Simulation summary

Hf2TiO6 in P-3m1 by r2SCAN → atomic volume 10.2 Å3/atom